First-principles data

- θ-Al2O3 in C2/m, silicon-on-aluminum substitution, minimum-energy configuration at every charge state: r2SCAN (remark: not checked against measurements) E(+1/−1) - E_VBM 5.37 eV, pressure coefficient of ε(+1/-1) − EV 19 meV/GPa, ∂(E_CBM − ε(+1/-1))/∂P 26 meV/GPa
- AsCl3 crystal, crystal type: molecular, space group: P212121, formula units per primitive cell: 4: rev-vdW-DF2 mean As-Cl bond length 2.226 Å, shortest intermolecular d(As···Cl) 3.51 Å, shortest Cl···Cl contact between neighboring molecules 3.54 Å, shortest As···As contact between neighboring molecules 4.08 Å
- free-standing β-Ga2O3 (001) slab (C2/m phase) with 6 cation layers, indexed using lattice parameters 12.2, 3.0 and 5.8 Å, 2×1 simulation cell, 1 H2O per 37 Å² added to each of the two surfaces: r2SCAN+rVV10 (remark: the same calculation in HSE06 missed its lab check; sensitive to the arrangement of H; the k-mesh can miss a band edge) ionization energy from the bulk VBM averaged over both surfaces 7.12 eV
- methylated amorphous SiO2 (a model of SiOCH), with 2.8 Si-CH3 and 1.4 OH per nm², imidazole adsorbed, 1.45 nm² cell: optB88-vdW//r2SCAN+rVV10 (remark: not checked against measurements; one patch of a glass that a learned potential made; the slab may have a lower form) E_ads of the molecule (negative = bound) -1.20 eV
- gas-phase reaction ZrCpMe3 → ZrCpMe2 + Me: a collision-limit estimate on r2SCAN-D4//PBE0-D3(BJ) (remark: not checked against measurements) upper bound on log10(k∞/s⁻¹) at 200 °C -13.1, upper bound on log10(k∞/s⁻¹) at 300 °C -7.7, upper bound on log10(k∞/s⁻¹) at 400 °C -4.0
- rearranged, initially bare monoclinic HfO2(001) surface in which 2.8 O atoms per nm² have each been replaced by 2 Br, reaction O(surface) + Br2(g) → 2 Br(surface) + 1/2 O2(g), simulation cell with a 1.05 nm² cross-section parallel to the surface: HSE06//r2SCAN+rVV10 (remark: not checked against measurements; a rebuilt layer, which a real surface needn't reach) average reaction energy from zero to this coverage -0.03 eV
- bare, unpassivated (-111) surface of the monoclinic polymorph of ZrO2, C atom (bonded to 3 H and C) of intact adsorbed acetic acid, surface coverage 0.75 nm⁻²: HSE06 ΔSCF on r2SCAN+rVV10 geometries (remark: its lab check passed, but had no case like this; at best metastable, as a reacted form is lower) C 1s XPS binding energy referred to the vacuum level of the surface before adsorption and calibrated to a single measured peak 290.27 eV
- HfBr4 on the Si(100)-(2×1):Cl surface, one Cl on every dimer atom, coverage 0.85 per nm², reacted: split into HfClBr3 (with Cl from the surface, unbound) and Br (on Si), 1 Br-Hf bond opened: r2SCAN+rVV10 (remark: not checked against measurements; other products may be lower) reactive adsorption energy E_ads vs. gas-phase adsorbate (more negative = stronger binding) -0.43 eV
- amorphous InGaZnO4 (cooled at 270 K/ps), O atom (bonded to 1 In, 1 Ga and 1 Zn; 2.75 Å from the defect) at an O vacancy (charge +2; the missing O was bonded to 2 In and 2 Zn; nearest metals Zn at 1.6 Å, Zn at 1.9 Å, In at 2.5 Å, In at 2.6 Å and Ga at 3.0 Å): HSE06 on r2SCAN geometries (remark: such values missed their lab check; a learned potential made the glass; includes a lasting rearrangement of the glass; the sign means little, as η is near 1) C_Q (e²qQ/h) of ¹⁷O -4.15 MHz
- amorphous In-Zn oxide (In:Zn = 1:2), O atom (neighbours Zn at 1.91 Å (which has 3 O), Zn at 1.92 Å (4 O), Zn at 2.05 Å (4 O), In at 2.13 Å (6 O); 2.56 Å from the defect) at an O vacancy holding one H (charge +1; as H on metal; the missing O was bonded to 2 In and 2 Zn; nearest metals Zn at 1.9 Å, In at 2.1 Å, In at 2.3 Å, Zn at 2.9 Å and Zn at 3.5 Å): LAK on r2SCAN geometries (remark: such values missed their lab check; a learned potential made the glass; the sign means little, as η is near 1) C_Q (e²qQ/h) of ¹⁷O -1.99 MHz, EFG asymmetry parameter η 0.96
- gas-phase dissociative ionization e⁻ + SiF2(NEtMe) → SiF(NEtMe) + F⁺ + 2 e⁻: CCSD(T)//ωB97X-D3(BJ) (remark: not checked against measurements) 0 K thermochemical limit for the reaction 21.78 eV
- CF2 on Si0.5Ge0.5(100)-(2×1):Cl, one Cl on every dimer atom, 0.82 intact molecules per nm²: r2SCAN+rVV10 (remark: not checked against measurements; one random arrangement of the alloy; at best metastable, as a reacted form is lower in r2SCAN+rVV10) Ead (negative values indicate attraction to the surface) -0.16 eV